First-principles data

Q: What does r2SCAN+rVV10 give for vacancy-compensated Nd-doped ZrO<sub>2</sub> in the antipolar Pbca structure, 12.5% Nd on cation sites, 3.12% V_O on O sites (no applied stress, one SQS realization with cell contents Zr<sub>28</sub>Nd<sub>4</sub>O<sub>62</sub>) (remark: not checked against measurements)?
A: The short lattice constant of the pseudocubic cell is 5.121 Å, the intermediate pseudocubic lattice constant is 5.172 Å and the long-axis lattice parameter of the pseudocubic cell is 5.256 Å.

Q: What does r2SCAN+rVV10 give for non-polar orthorhombic (Pbcn) HfO2 with Gd on 3.12% of the cation sites and Ta on 3.12% of the cation sites (stress-free, one quasi-random Hf30GdTaO64 cell) (remark: not checked against measurements)?
A: The short lattice constant of the pseudocubic cell is 4.916 Å, the intermediate pseudocubic lattice constant is 5.207 Å and the long-axis lattice parameter of the pseudocubic cell is 5.711 Å.

Task: estimate the GGA-PBEsol result for Hf<sub>0.5</sub>Zr<sub>0.5</sub>O<sub>2</sub>:Ba (3.12 cat%) in the monoclinic P21/c phase with compensating V_O on 1.56% of sites (Zr<sub>16</sub>Hf<sub>15</sub>BaO<sub>63</sub> SQS supercell, one configuration, matched to the polar phase's (111) plane at +1% biaxial strain, own lowest-energy orientation) (remark: not checked against measurements).
Answer: short lattice constant of the pseudocubic cell 4.935 Å, intermediate pseudocubic lattice constant 5.103 Å and long-axis lattice parameter of the pseudocubic cell 5.305 Å

Task: estimate the GGA-PBEsol result for HfO<sub>2</sub>:Al (Pca2₁, 6.25% cation-site substitution, 1.56% of O sites vacant for charge balance) (Hf<sub>30</sub>Al<sub>2</sub>O<sub>63</sub> SQS supercell, one configuration, matched to the polar phase's (111) plane at -2% biaxial strain, own lowest-energy orientation) (remark: not checked against measurements; the best-oriented polar phase is strongly distorted).
Answer: short lattice constant of the pseudocubic cell 5.004 Å, intermediate pseudocubic lattice constant 5.022 Å and long-axis lattice parameter of the pseudocubic cell 5.197 Å

Q: What does r²SCAN give for antipolar Pbca-ZrO<sub>2</sub> with 6.25% of the host cations replaced by indium and 6.25% by tantalum (no applied stress, one SQS realization with cell contents Zr<sub>28</sub>In<sub>2</sub>Ta<sub>2</sub>O<sub>64</sub>) (remark: not checked against measurements)?
A: The short lattice constant of the pseudocubic cell is 5.038 Å, the intermediate pseudocubic lattice constant is 5.094 Å and the long-axis lattice parameter of the pseudocubic cell is 5.262 Å.

Q: What does HSE06 give for Hf<sub>0.5</sub>Zr<sub>0.5</sub>O<sub>2</sub>, tetragonal, S.G. P42/nmc, cation sites 3.12% Y and 3.12% Ta (no applied stress, one SQS realization with cell contents Hf<sub>15</sub>Zr<sub>15</sub>YTaO<sub>64</sub>) (remark: not checked against measurements)?
A: The short lattice constant of the pseudocubic cell is 5.071 Å, the intermediate pseudocubic lattice constant is 5.074 Å and the long-axis lattice parameter of the pseudocubic cell is 5.205 Å.

Q: What does HSE06 give for monoclinic (P21/c) HfO2 with Y on 3.12% of the cation sites, Sc on 3.12% of the cation sites and compensating vacancies on 1.56% of the O sites (stress-free, one quasi-random Hf30YScO63 cell) (remark: not checked against measurements)?
A: The short lattice constant of the pseudocubic cell is 5.142 Å, the intermediate pseudocubic lattice constant is 5.183 Å and the long-axis lattice parameter of the pseudocubic cell is 5.303 Å.

Task: estimate the r²SCAN result for ZrO<sub>2</sub>:Sr (3.12 cat%) in the monoclinic P21/c phase with compensating V_O on 1.56% of sites (Zr<sub>31</sub>SrO<sub>63</sub> SQS supercell, one configuration, matched to the polar phase's (001) plane at +3% biaxial strain, own lowest-energy orientation) (remark: not checked against measurements).
Answer: short lattice constant of the pseudocubic cell 5.142 Å, intermediate pseudocubic lattice constant 5.230 Å and long-axis lattice parameter of the pseudocubic cell 5.456 Å

Q: What does r²SCAN give for HfO<sub>2</sub>:Ti (6.25 cat%) in the monoclinic P21/c phase (Hf<sub>30</sub>Ti<sub>2</sub>O<sub>64</sub> SQS supercell, one configuration, matched to the polar phase's (001) plane at -3% biaxial strain, own lowest-energy orientation) (remark: not checked against measurements)?
A: The short lattice constant of the pseudocubic cell is 4.861 Å, the intermediate pseudocubic lattice constant is 5.085 Å and the long-axis lattice parameter of the pseudocubic cell is 5.395 Å.

Task: estimate the r2SCAN+rVV10 result for antipolar orthorhombic (Pbca) ZrO2 with Ge on 6.25% of the cation sites (clamped to the polar phase's (001) plane at -3% biaxial strain, in its own lowest orientation, one quasi-random Zr30Ge2O64 cell) (remark: not checked against measurements).
Answer: short lattice constant of the pseudocubic cell 4.891 Å, intermediate pseudocubic lattice constant 5.137 Å and long-axis lattice parameter of the pseudocubic cell 5.261 Å

Task: estimate the GGA-PBEsol result for vacancy-compensated Al-doped HfO<sub>2</sub> in the antipolar Pbca structure, 6.25% Al on cation sites, 1.56% V_O on O sites (no applied stress, one SQS realization with cell contents Hf<sub>30</sub>Al<sub>2</sub>O<sub>63</sub>) (remark: not checked against measurements).
Answer: short lattice constant of the pseudocubic cell 4.981 Å, intermediate pseudocubic lattice constant 5.023 Å and long-axis lattice parameter of the pseudocubic cell 5.189 Å

Task: estimate the r2SCAN+rVV10 result for ZrO<sub>2</sub>:Sb (12.5 cat%) in the monoclinic P21/c phase with compensating V_O on 3.12% of sites (no applied stress, one SQS realization with cell contents Zr<sub>28</sub>Sb<sub>4</sub>O<sub>62</sub>) (remark: not checked against measurements).
Answer: short lattice constant of the pseudocubic cell 5.175 Å, intermediate pseudocubic lattice constant 5.192 Å and long-axis lattice parameter of the pseudocubic cell 5.401 Å

Task: estimate the LDA result for Hf<sub>0.5</sub>Zr<sub>0.5</sub>O<sub>2</sub>:Be (3.12 cat%) in the monoclinic P21/c phase with compensating V_O on 1.56% of sites (no applied stress, one SQS realization with cell contents Zr<sub>16</sub>Hf<sub>15</sub>BeO<sub>63</sub>) (remark: not checked against measurements).
Answer: short lattice constant of the pseudocubic cell 5.059 Å, intermediate pseudocubic lattice constant 5.154 Å and long-axis lattice parameter of the pseudocubic cell 5.235 Å

Q: What does GGA-PBEsol give for antipolar orthorhombic (Pbca) Hf0.5Zr0.5O2 with Mg on 3.12% of the cation sites and compensating vacancies on 1.56% of the O sites (clamped to the polar phase's (111) plane at -1% biaxial strain, in its own lowest orientation, one quasi-random Zr16Hf15MgO63 cell) (remark: not checked against measurements)?
A: The short lattice constant of the pseudocubic cell is 4.998 Å, the intermediate pseudocubic lattice constant is 5.052 Å and the long-axis lattice parameter of the pseudocubic cell is 5.216 Å.

Task: estimate the r2SCAN+rVV10 result for tetragonal (P42/nmc) Hf0.5Zr0.5O2 with Al on 6.25% of the cation sites and compensating vacancies on 1.56% of the O sites (clamped to the polar phase's (001) plane at 0% biaxial strain, in its own lowest orientation, one quasi-random Hf15Zr15Al2O63 cell) (remark: not checked against measurements; the tetragonal cell is distorted, and is tetragonal only on average; the atoms moved further after the cell was relaxed, which leaves some stress).
Answer: short lattice constant of the pseudocubic cell 5.019 Å, intermediate pseudocubic lattice constant 5.056 Å and long-axis lattice parameter of the pseudocubic cell 5.240 Å

Q: What does r²SCAN give for 3.12 cat.% La + 3.12 cat.% Sc co-doped tetragonal Hf<sub>0.5</sub>Zr<sub>0.5</sub>O<sub>2</sub> (P42/nmc) with compensating O vacancies on 1.56% of O sites (no applied stress, one SQS realization with cell contents Hf<sub>15</sub>Zr<sub>15</sub>LaScO<sub>63</sub>) (remark: not checked against measurements; the tetragonal cell is distorted, and is tetragonal only on average)?
A: The short lattice constant of the pseudocubic cell is 5.107 Å, the intermediate pseudocubic lattice constant is 5.110 Å and the long-axis lattice parameter of the pseudocubic cell is 5.215 Å.

Q: What does LDA give for tetragonal (P42/nmc) ZrO2 with Ti on 6.25% of the cation sites (clamped to the polar phase's (111) plane at -1% biaxial strain, in its own lowest orientation, one quasi-random Zr30Ti2O64 cell) (remark: not checked against measurements)?
A: The short lattice constant of the pseudocubic cell is 5.006 Å, the intermediate pseudocubic lattice constant is 5.016 Å and the long-axis lattice parameter of the pseudocubic cell is 5.109 Å.

Q: What does r2SCAN+rVV10 give for monoclinic (P21/c) ZrO2 with In on 6.25% of the cation sites and compensating vacancies on 1.56% of the O sites (stress-free, one quasi-random Zr30In2O63 cell) (remark: not checked against measurements)?
A: The short lattice constant of the pseudocubic cell is 5.141 Å, the intermediate pseudocubic lattice constant is 5.224 Å and the long-axis lattice parameter of the pseudocubic cell is 5.306 Å.

Task: estimate the r2SCAN+rVV10 result for HfO<sub>2</sub>:Y (6.25 cat%) in the monoclinic P21/c phase with compensating V_O on 1.56% of sites (Hf<sub>30</sub>Y<sub>2</sub>O<sub>63</sub> SQS supercell, one configuration, matched to the polar phase's (111) plane at +3% biaxial strain, own lowest-energy orientation) (remark: not checked against measurements).
Answer: short lattice constant of the pseudocubic cell 4.982 Å, intermediate pseudocubic lattice constant 5.145 Å and long-axis lattice parameter of the pseudocubic cell 5.331 Å

Q: What does r2SCAN+rVV10 give for Hf<sub>0.5</sub>Zr<sub>0.5</sub>O<sub>2</sub>:Gd (Pca2₁, 6.25% cation-site substitution, 1.56% of O sites vacant for charge balance) (Hf<sub>15</sub>Zr<sub>15</sub>Gd<sub>2</sub>O<sub>63</sub> SQS supercell, one configuration, matched to the polar phase's (111) plane at +1% biaxial strain, own lowest-energy orientation) (remark: not checked against measurements)?
A: The short lattice constant of the pseudocubic cell is 5.081 Å, the intermediate pseudocubic lattice constant is 5.114 Å and the long-axis lattice parameter of the pseudocubic cell is 5.286 Å.

Q: What does r2SCAN+rVV10 give for monoclinic (P21/c) ZrO2 with Yb on 18.8% of the cation sites and compensating vacancies on 4.69% of the O sites (stress-free, one quasi-random Zr26Yb6O61 cell) (remark: not checked against measurements; the monoclinic phase is strongly distorted)?
A: The short lattice constant of the pseudocubic cell is 5.189 Å, the intermediate pseudocubic lattice constant is 5.191 Å and the long-axis lattice parameter of the pseudocubic cell is 5.325 Å.

Task: estimate the r²SCAN result for O-deficient Al-doped monoclinic HfO<sub>2</sub> (P21/c), 6.25% of cations replaced by Al, 1.56% of O sites vacant to balance the dopant and 1.56% more vacant and uncompensated (no applied stress, one SQS realization with cell contents Hf<sub>30</sub>Al<sub>2</sub>O<sub>62</sub>) (remark: not checked against measurements).
Answer: short lattice constant of the pseudocubic cell 5.110 Å, intermediate pseudocubic lattice constant 5.136 Å and long-axis lattice parameter of the pseudocubic cell 5.292 Å

Task: estimate the r²SCAN result for tetragonal (P42/nmc) ZrO2 with Y on 12.5% of the cation sites and compensating vacancies on 3.12% of the O sites, with the dopants clustered on neighbouring sites (stress-free, Zr28Y4O62 cell).
Answer: short lattice constant of the pseudocubic cell 5.130 Å, intermediate pseudocubic lattice constant 5.131 Å and long-axis lattice parameter of the pseudocubic cell 5.192 Å

Q: What does r2SCAN+rVV10 give for tetragonal Hf<sub>0.5</sub>Zr<sub>0.5</sub>O<sub>2</sub> (P42/nmc) doped with nitrogen on 9.38% of the anion sites, charge-balanced by oxygen vacancies on 4.69% of the O sites (no applied stress, one SQS realization with cell contents Hf<sub>16</sub>Zr<sub>16</sub>O<sub>55</sub>N<sub>6</sub>) (remark: not checked against measurements)?
A: The short lattice constant of the pseudocubic cell is 5.071 Å, the intermediate pseudocubic lattice constant is 5.078 Å and the long-axis lattice parameter of the pseudocubic cell is 5.133 Å.